Computed values

Task: estimate the PBE result for Th5GeS4 [I4/mmm].
Answer: magnetic moment per atom 0.0 μB/atom

Task: estimate the r²SCAN result for orthorhombic Al2 O6 Sc1 Y1 [Pmn2₁].
Answer: magnetic moment per atom 0.0 μB/atom

Task: estimate the r²SCAN result for cubic Ba1 Ca1 H6 Li2 [Fm3̄m].
Answer: magnetic moment per atom 0.0 μB/atom

Task: estimate the r²SCAN result for ScAl2N3 [Cmc21].
Answer: magnetic moment per atom 0.0 μB/atom

Q: What does r²SCAN give for tetragonal Ir2 Si2 Th1 [P4/nmm]?
A: The magnetic moment per atom is 0.0 μB/atom.

Q: What does r2SCAN+rVV10 give for trigonal B1 Cl1 Y1 [P3̄m1]?
A: The magnetic moment per atom is 0.0 μB/atom.

Task: estimate the r2SCAN+rVV10 result for 2H-TaTe₂ (remark: the magnetic order is undecided).
Answer: magnetic moment per atom 0.2 μB/atom

Task: estimate the r2SCAN+rVV10 result for KSnBr3 [R-3].
Answer: magnetic moment per atom 0.0 μB/atom

Task: estimate the r2SCAN+rVV10 result for CsBaPt4 [F-43m].
Answer: magnetic moment per atom 0.0 μB/atom

Task: estimate the PBE result for YScPd2 [Fm-3m].
Answer: magnetic moment per atom 0.0 μB/atom

Q: What does r²SCAN give for LaNi2Sb2 [P4/nmm]?
A: The magnetic moment per atom is 0.0 μB/atom.

Q: What does PBE give for BaCaRh4 [F-43m]?
A: The magnetic moment per atom is 0.0 μB/atom.

Q: What does r²SCAN give for monoclinic Cu3 Ga1 Hg1 S4 [Cm]?
A: The magnetic moment per atom is 0.0 μB/atom.

Q: What does r2SCAN+rVV10 give for orthorhombic Ba1 Hg2 Mg1 S4 [I222]?
A: The magnetic moment per atom is 0.0 μB/atom.

Task: estimate the r²SCAN result for monoclinic In1 O4 Rb2 Sc1 [C2/m].
Answer: magnetic moment per atom 0.0 μB/atom

Q: What does r²SCAN give for Sc4Rh7Ge6 [Im-3m]?
A: The magnetic moment per atom is 0.0 μB/atom.

Task: estimate the r²SCAN result for rhombohedral Li2 Mo1 O4 [R3̄].
Answer: magnetic moment per atom 0.0 μB/atom

Q: What does r2SCAN+rVV10 give for AcRh [Fm-3m]?
A: The magnetic moment per atom is 0.0 μB/atom.

Task: estimate the r²SCAN result for LiSmCu2P2 [P-3m1] (remark: 4f moments left out).
Answer: magnetic moment per atom 0.0 μB/atom

Q: What does r²SCAN give for GeO [P21/c]?
A: The magnetic moment per atom is 0.0 μB/atom.

Q: What does r²SCAN give for triclinic Ba1 Ge2 K1 O7 Sc1 [P1̄]?
A: The magnetic moment per atom is 0.0 μB/atom.

Task: estimate the r²SCAN result for cubic Ag1 Li3 Te2 [Pn3̄m].
Answer: magnetic moment per atom 0.0 μB/atom

Q: What does PBE give for RhIrB2 [P-6m2]?
A: The magnetic moment per atom is 0.0 μB/atom.

Task: estimate the r²SCAN result for monoclinic B10 Dy3 Ni19 [C2/m] (remark: 4f moments left out).
Answer: magnetic moment per atom 0.0 μB/atom